Computed values

Calculations on the second intermediate in the aqueous cleavage of the Si-O bond of SiF3-OSiH3 (a cluster model of SiO2) by HF with H3PO4 (3 further explicit waters, etchant at 1 mol/L, its parts already together, associative path; at this point: adduct) with ωB97M-V/SMD//B3LYP-D4 yield a Si-O Wiberg bond order (bond to the leaving group) of 0.53, an intrinsic atomic orbital charge on the central Si of 1.98 e and an intrinsic atomic orbital charge on the leaving O of -0.98 e. Calculations on S_Se point defect in suspended monolayer 1T-HfSe2 with rev-vdW-DF2 (remark: not checked against measurements) yield a formation energy when neutral (from α-S and solid Se) of -0.46 eV. Calculations on a Cl atom (in ClHSi; bonded to Si, and to Ru of the surface) of reacted SiH3Cl (split into ClHSi (on O and Ru) and 2 × H (on Ru)) on Ru(0001)-(2×2) with 0.25 ML of O in hcp sites (θ = 0.99 nm⁻²) with RPBE ΔSCF on r²SCAN+rVV10 geometries (remark: not checked against measurements; other products may be lower) yield a core-level Cl 2p3/2 binding-energy shift (relative to Cl bonded to Si in gaseous SiH3Cl, after adding the adsorbate-free surface's work function) of -2.22 eV. Calculations on the reactant complex of the gas-phase reaction Si(CH3)3(NHSi(CH3)3) + HOSiH2OSiH2OH → Si(CH3)3(OSiH2OSiH2OH) + Si(CH3)3(NH2) (singlet; path: proton relay through the neighboring OH; second reactant: a molecular model of a pair of neighbouring silanols; surface modeled: silica) with ωB97X-D3(BJ) yield an entropy at 298 K and 1 bar relative to the separated reactants of -199.4 J/(mol K) and a total Hirshfeld charge on the first reactant's atoms of 0.09 e. With RPBE, we obtain for a Mo-for-Sc substitution in L12 Al3Sc (remark: not checked against measurements) an isotropic principal value of the elastic dipole (positive if it expands the crystal) of -5.5 eV. With r²SCAN on r²SCAN+rVV10 geometries, we obtain for an O atom (in a molecule with no bond to the surface; bonded to H and O; accepting an H bond from O, donating an H bond to O; one of 2 alike) of intact adsorbed H2O2 on amorphous Al2O3 bearing 7.2 OH groups per square nanometer (θ = 0.90 nm⁻²) (remark: one small patch, and a learned potential made the glass; the surface is metastable, as it has a lower form; less sure, as electrons probably drifted into a level that the hole pulls down) a Bader charge of O (with the core hole, counting its charge) of -0.40 e and an adsorbate's gain of Bader electrons with the core hole (which overstates the charge transfer) of 0.25. Calculations on the removal of one surface atom as AlCl3(g) on AlN(10-10), with one NH2 on each top Al and one H on each top N, after replacing 6.5 NH2 per nm² by Cl (0.93 nm² cell) with RPBE//r²SCAN+rVV10 (remark: not checked against measurements; an upper bound) yield a removal energy (at the easiest site found, with any ligands taken from the surface) of 4.22 eV. Calculations on Sc_Al–V_N pair at the 180° (21-30) DW in wurtzite-phase AlN (IDB*, kink density 1 per 2.5 cells, wall displacement via kink migration, defect charge state q = +1, located at (0.333, 0.667, 0) and (-0.333, 0.333, 0) in the non-polar reference (parent) cell, wall coverage one per 82 Å²) with PBEsol on r²SCAN+rVV10 geometries (remark: not checked against measurements; uncorrected for its images' field, which can attract the wall) yield a binding energy to the wall (positive if they attract) of 0.318 eV and a size of its energy difference between the two domains of 0.001 eV. With binary-encounter-Bethe (BEB) theory on Hartree-Fock orbitals with an ωB97M-V threshold, we obtain for gaseous CH2FCH2 (name: 2-fluoroethyl radical) (remark: not checked against measurements) a total electron-impact ionization cross section at 10 eV of 0.0726 Å², a total electron-impact ionization cross section at 12 eV of 0.237 Å², a total electron-impact ionization cross section at 15 eV of 0.499 Å², a total electron-impact ionization cross section at 20 eV of 1.41 Å², a total electron-impact ionization cross section at 30 eV of 3.27 Å² and a total electron-impact ionization cross section at 50 eV of 5.12 Å². Calculations on an In atom (bonded to 5 O at 2.07 to 2.34 Å) in amorphous InGaZnO4 (defect-free, melt-quenched sample 8) with HSE06 on r²SCAN geometries (remark: such values missed their lab check, which had only other elements; a learned potential made the glass) yield a quadrupole coupling C_Q of ¹¹⁵In of 266 MHz. With ωB97M-V//r²SCAN+rVV10 with a CCSD(T) cluster correction, we obtain for the etch step (*O)3Si(OH) + HF(g) + NH3(g) → (*O)3SiF + H2O(g) + NH3(g) (HF replacing OH, with NH3 as the proton's relay) on a-SiO2 surface, OH coverage 4.1 nm⁻² (at one SiO₄ unit with initial-state Si–O distances of 1.60, 1.63, 1.64 and 1.64 Å, lateral cell area 1.45 nm²) (remark: not checked against measurements; one patch of a glass that a learned potential made; one site of one small amorphous model; the surface is metastable, as it has a lower form) a co-adsorption energy of both molecules before reaction (negative if bound) of -1.55 eV, a reaction energy (from the separated reactants to the separated products) of -0.25 eV, a reaction energy (from the separated reactants to the adsorbed products, before desorption) of -0.99 eV and a desorption energy of both gaseous products of 0.73 eV. With CCSD(T) with measured sublimation enthalpies, we obtain for MoF6(g) + 3 HCHO(g) → Mo(s) + 3 CO(g) + 6 HF(g) a reaction enthalpy at 298 K of -1.12 eV. With HSE06 on r²SCAN geometries, we obtain for an O atom (bonded to 1 In, 1 Ga and 1 Zn; 3.40 Å from the defect) at an O vacancy holding one H (charge -1; as H on metal; the missing O was bonded to 1 In, 1 Ga and 1 Zn; nearest metals In at 2.2 Å, In at 2.6 Å, Ga at 3.3 Å, Zn at 3.6 Å and Ga at 3.8 Å) in amorphous In-Ga-Zn oxide (In:Ga:Zn = 2:1:1) (remark: such values missed their lab check; a learned potential made the glass; it may ionize in a larger cell; metals trap two of the electrons, and in HSE06 such forms are almost never as stable as charge +1; includes a lasting rearrangement of the glass) a quadrupole coupling C_Q of ¹⁷O of 4.08 MHz. With r²SCAN on r²SCAN+rVV10 geometries, we obtain for a Cl atom (bonded to Si, and to Zr of the surface) of intact adsorbed SiMe3Cl on clean (-111) face of ZrO2 in the monoclinic phase (θ = 0.75 nm⁻²) (remark: at best metastable, as a reacted form is lower) a Bader charge of Cl (ground state) of -0.78 e, a Bader charge of Cl (with the core hole, counting its charge) of -0.03 e and an adsorbate's gain of Bader electrons with the core hole (which overstates the charge transfer) of 0.11. Calculations on the aqueous cleavage of the Si-O bond of Si(OH)2-O in the ring Si(OH)2O(Si(OH)2O)3 (a cluster model of SiO2) by water (helped by H3PO4) (3 extra explicit H2O, [etchant] = 1 M, associative pathway) with r²SCAN-D4/SMD//B3LYP-D4 (remark: this method missed its lab check; the change with temperature is unreliable) yield a log10 of the Eyring rate per bond in s⁻¹ (80 °C, 1 mol/L of etchant) of 1.2 and a log10 of the Eyring rate per bond in s⁻¹ (160 °C, 1 mol/L of etchant) of 3.1. With RPBE on r²SCAN geometries, we obtain for Ru-for-W substitution in amorphous Ni55W45 (averaged over sites) (remark: not checked against measurements; a learned potential made the glass; only 1 site gave a value; sites were chosen for an easy hop of the host's atom) a binding energy to a neighbouring W vacancy (positive if they attract) of 0.06 eV and a barrier to hop into a neighbouring W vacancy of 0.77 eV. With PBE0-D3(BJ)//ωB97X-D3(BJ), we obtain for CH2=NH → HCNH + H (gas phase) (parent molecule: methanimine) (remark: not checked against measurements) a bond dissociation energy at 0 K of 3.92 eV. Calculations on the ligand transfer F* + SiHCl(CH3)2 → Cl* + SiHF(CH3)2, which hands Cl to a top Hf atom (originally bonded to 5 F and 3 O) on fluorinated m-HfO2(-111) with 18.3 F/nm² (periodic surface cell, 1.31 nm² in area) with r²SCAN+rVV10 (remark: the starting site has a lower form; the surface is metastable, as it has a lower form) yield a zero-point correction to the activation barrier (from the adsorbed state) of -0.02 eV, a zero-point correction to the transition-state energy (relative to the separated reactants) of 0.03 eV and a zero-point correction to the adsorption energy before reaction of 0.04 eV. With CCSD(T)//ωB97X-D3(BJ), we obtain for electron-impact dissociative attachment of SiHClI2 gas forming SiHClI and I⁻ (remark: not checked against measurements) a thermochemical threshold energy at 0 K of 0.06 eV. With RPBE//rev-vdW-DF2, we obtain for the reaction Rh(CH2CHCH2)3(g) + 15/2 HCHO(g) → Rh(s) + 9/2 C2H4(g) + 15/2 CO(g) + 6 H2(g) (remark: this method missed its lab check, putting depositions too far uphill) an electronic reaction energy of 2.04 eV, a reaction free energy with each gas at 1 bar (200 °C) of -5.45 eV, a reaction free energy with each gas at 1 bar (300 °C) of -6.75 eV and a reaction free energy with each gas at 1 bar (400 °C) of -8.06 eV. With r2SCAN, we obtain for HfO2:(Al,F) in the polar Pca2₁ phase, 3.12% cation-site Al and 1.56% anion-site F (stress-free, single Hf31AlO63F special quasirandom structure, collective polarization reversal through the nonpolar tetragonal intermediate) (remark: the same calculation in r2SCAN+rVV10 missed its lab check; the tetragonal structure is distorted; real films switch at far lower fields) an intrinsic coercive field from the path's steepest slope (forward) of 19.8 MV/cm and an intrinsic coercive field from the path's steepest slope (backward) of 18.9 MV/cm. Calculations on gaseous HfF4(OMe2)⁻ (doublet, anion of: (dimethyl ether)tetrafluorohafnium) with ωB97X-D3(BJ) (remark: the ion is at best metastable) yield a Hirshfeld charge on the Hf atom of 0.39 e, a least positive Hirshfeld charge on one F atom of -0.37 e, a most positive Hirshfeld charge on one F atom of -0.34 e, a Hirshfeld charge on the dimethyl ether ligand of 0.01 e, a Hirshfeld spin population on the Hf atom of 0.91 and a lowest Hirshfeld spin population on one F atom of 0.01. Calculations on amorphous indium zinc oxide (In:Zn = 1:1 in atomic ratio) with interstitial hydrogen (H bound to Zn/In at 1.67/1.84 Å, q = -1, no O closer to H than the one at 2.73 Å) with r2SCAN (remark: a learned potential made the glass; this method's wavenumbers just missed their lab check) yield a highest harmonic wavenumber of H of 1746 cm-1 and a Bader charge of H of -0.44 e. With r2SCAN, we obtain for V_Al at the (110) APB in intermetallic NiAl in Pm-3m (1/2[1-11] shift, after a sideways translation away from the ideal geometry) (remark: not checked against measurements) a segregation energy (on the site nearest the fault plane, negative if bound) of -0.250 eV.